First-principles data

According to GGA-PBEsol, GaAl2BN4 in I-42m has a static εr of 9.7.
At the GGA-PBEsol level, Cd₂ZnSeTe₂ in I4̄m2 (remark: doubtful) shows a static εr of 12.6.
According to GGA-PBEsol, Sr3Ga3Si2GeH3 in R3 (remark: doubtful) has a static εr of 21.6.
According to GGA-PBEsol, BeZnS₂ in P3m1 has a static εr of 8.1.
Experiment gives unstrained C (cubic, Fd-3m) a static permittivity of 5.7. At the GGA-PBEsol level, carbon in Fd3̄m (-2% biaxial strain in the (001) plane) shows a static εr of 5.8.
At the LDA level, rock-salt MgSe in Fm-3m shows a static εr of 16.9.
According to GGA-PBEsol, B₃NP₂ in Imm2 (remark: doubtful) has a static εr of 9.8.
At the GGA-PBEsol level, CaMgGe2O6 in R-3 shows a static εr of 9.2.
Experiment gives LiI (Fm-3m) a static permittivity of 16.85. At the GGA-PBEsol level, hexagonal lithium iodide shows a static εr of 5.0.
According to GGA-PBEsol, In₃BP₄ in P4̄3m (remark: doubtful) has a static εr of 16.2.
According to GGA-PBEsol, LaLuV₂O₈ in I4̄m2 has a static εr of 12.8.
As measured, unstrained CdS (P63mc) has a static permittivity of 9.5 (single crystal, surface-wave substrate). At the GGA-PBEsol level, zinc-blende cadmium sulfide in F4̄3m (+1.5% biaxial strain in the (001) plane) (remark: doubtful) shows a static εr of 10.0.
At the GGA-PBEsol level, Al4Sb3As in P-43m (remark: doubtful) shows a static εr of 13.3.
At the GGA-PBE level, ScInN₂ in P3m1 shows a static εr of 13.3.
Experimentally, SiC (phase not stated) has a static permittivity of 9.72 (300 K). At the GGA-PBEsol level, 2H-SiC in P63mc shows a static εr of 10.6.
At the GGA-PBEsol level, Mg₃ZnSe₄ in Cm shows a static εr of 8.0.
According to GGA-PBEsol, hafnium germanate in Cmmm has a static εr of 20.4.
According to GGA-PBEsol, TlYSe₂ in R3̄m has a static εr of 22.2.
According to GGA-PBEsol, Mg2TiSiO6 in R3 has a static εr of 13.8.
According to GGA-PBEsol, KNa3Mg4Sb4 in I4mm (remark: doubtful) has a static εr of 16.6.
At the GGA-PBEsol level, K₇NaS₄ in P4̄3m shows a static εr of 7.1.
According to GGA-PBEsol, BAlP2 in R3m has a static εr of 11.0.
According to GGA-PBEsol, YInN2 in P-4m2 has a static εr of 12.5.
At the PW91 level, ZrPtGe in F4̄3m shows a static εr of 21.6.
According to GGA-PBEsol, In₂AlPAs₂ in I4̄m2 (remark: doubtful) has a static εr of 15.3.
At the GGA-PBEsol level, CdZn₂SSe₂ in I4̄m2 (remark: doubtful) shows a static εr of 10.5.
According to GGA-PBEsol, TiSiC₂ in P3m1 (remark: doubtful) has a static εr of 23.2.
At the GGA-PBEsol level, YScGaN3 in P3m1 shows a static εr of 50.4.
At the GGA-PBEsol level, Y₂ScGaN₄ in R3̄m shows a static εr of 56.5.
At the GGA-PBEsol level, MgZnSe₂ in R3m shows a static εr of 8.8.
At the GGA-PBEsol level, NaLi₂As in Fm3̄m shows a static εr of 16.0.
At the GGA-PBEsol level, Ba₃SrF₈ in Pm3̄m shows a static εr of 8.2.